Calculated properties

With HSE06-D3(BJ)//r2SCAN+rVV10 with a ωB97M-V cluster correction, we obtain for the reaction O-Ta(NMe2)2(OH)2* + H2O → O-Ta(NMe2)(OH)3* + HNMe2 (co-reactant's ligand exchange; following O-H* + Ta(NMe2)5 → O-Ta(NMe2)4* + HNMe2 and then O-Ta(NMe2)4* + H2O → O-Ta(NMe2)3(OH)* + HNMe2 and then O-Ta(NMe2)3(OH)* + H2O → O-Ta(NMe2)2(OH)2* + HNMe2; the grafted Ta is bonded to one O and one OH of the surface) on α-cristobalite SiO2(101) with 4.9 single silanols per nm² (1.63 nm² cell) (remark: r2SCAN+rVV10 missed its lab check on barriers) a reaction barrier with respect to the adsorbed initial state of 0.44 eV, a transition-state energy relative to the separated reactants of -0.29 eV, a reverse barrier from the adsorbed products of 1.18 eV and an overall Ea (max. rise from any state to a later state, incl. desorption) of 1.38 eV.

Calculations on the reaction S-H* + AlMe3 → S-AlMe2* + CH4 (first ligand exchange) on Ge(100)-2×1 covered by SH and H (one each per dimer), same-side SH arrangement along the dimer row (surface supercell of 1.28 nm²) with RPBE//r2SCAN+rVV10 (remark: r2SCAN+rVV10 missed its lab check on barriers) yield an energy barrier measured from the adsorbed state of 0.47 eV, a transition-state energy relative to the separated reactants of 0.56 eV, a reverse barrier from the adsorbed products of 2.03 eV and an effective energy barrier including the desorption step (largest climb from any state to any later state) of 0.56 eV.

With HSE06-D3(BJ)//r2SCAN+rVV10 with a CCSD(T) cluster correction, we obtain for the etch step (*Si)2(*SiI)SiI + HF(g) → (*Si)2(*SiI)SiF + HI(g) (HF replacing I) on iodine-passivated Si(100)-2×1 surface with one iodine atom on each dimer atom (in-plane cell area of 1.18 nm²) (remark: r2SCAN+rVV10 missed its lab check on barriers; includes the strain of a crowded layer) an activation energy Ea with respect to the adsorbed reactant state of 1.53 eV, a transition-state energy relative to the separated reactants of 1.35 eV and a reverse barrier from the adsorbed products of 1.86 eV.